DFT results

PW91 gives W3MoSeS5Te2 (Pm, #6) (remark: doubtful: it includes the strain energy of another functional's geometry) a mixing energy relative to W3MoS6Te2 and W3MoSe6Te2 in the Pm structure of 0.036 meV/atom.